Calculated properties

According to rev-vdW-DF2, the CH3CH2CH2CH/Ir(211) adsorption system has a shortest bond from adsorbate C to surface Ir of 2.07 Å and a longest C-C bond length within the adsorbate of 1.54 Å.
According to r2SCAN with semicore states, an In atom (bonded to 6 O at 2.12 to 2.26 Å) in amorphous In-Ga-Zn oxide (In:Ga:Zn = 2:1:2) (defect-free, quenched sample 3) (remark: such values missed their lab check, which had only other elements; a learned potential made the glass) has a quadrupole coupling C_Q of ¹¹⁵In of -100 MHz.